Calculated properties

At the rMS-RPBEl level, a neutral Pd vacancy (VPd) (14-fold site) in Y₂Pd₆B in P4/mmm, #123 (relative to the pure elements, supercell of 36 atoms) (remark: doubtful: it includes the strain energy of another functional's geometry) shows a defect formation energy of 1.1 eV.
According to SevenNet-0 (machine-learned potential), a neutral Ge vacancy (VGe) in LaTiGe₃ in P6₃/mmc, #194 (relative to the pure elements, supercell of 30 atoms) has a defect formation energy of 1.1 eV.